Computed values

Co2ZnSn (Fm-3m), +2.4% biaxial strain in the (110) plane, other dimensions held by r2SCAN → minimum optical phonon frequency ω_min at the Γ point (imaginary modes negative) 148.0 cm-1
LiAg2SbS4 (I-4), +1% uniaxial strain along [110], other dimensions held by HSE06 → minimum optical phonon frequency ω_min at the Γ point (imaginary modes negative) 34.96 cm-1
tetragonal RbLiWO4 (I-4), -1.2% uniaxial strain along [001] by LDA → minimum optical phonon frequency ω_min at the Γ point (imaginary modes negative) 90.93 cm-1
tetragonal WZrTa2Ge2 (I4mm) by PBEsol → minimum optical phonon frequency ω_min at the Γ point (imaginary modes negative) 76.45 cm-1